Simulation summary

According to transition-state theory on optB88-vdW//r2SCAN+rVV10 (no better than guessing on published processes), the initial uptake of bis(cyclopentadienyl)ruthenium with no inhibitor on Mo(110) with 0.5 ML O in threefold hollows (2×1) versus amorphous SiO2 with 4.1 OH per nm² (precursor at 10 Pa) (remark: r2SCAN+rVV10 missed its lab check on sticking probabilities; first steps on ideal surfaces, not a film's selectivity; one patch of a glass that a learned potential made; the limits are for a further step that takes 1 s or no time; the slab has a lower form; this approach missed its lab check on selectivity; uptake on O-covered Mo may be too high) has a lower limit of log10 of the uptake rate on O-precovered Mo divided by that on SiO2 at 150 °C of 10.5, a lower limit of log10 of the uptake rate on O-precovered Mo divided by that on SiO2 at 250 °C of 7.7, a lower limit of log10 of the uptake rate on O-precovered Mo divided by that on SiO2 at 350 °C of 5.8, an upper limit of log10 of the uptake rate on O-precovered Mo divided by that on SiO2 at 150 °C of 12.2, an upper limit of log10 of the uptake rate on O-precovered Mo divided by that on SiO2 at 250 °C of 9.0 and an upper limit of log10 of the uptake rate on O-precovered Mo divided by that on SiO2 at 350 °C of 6.9.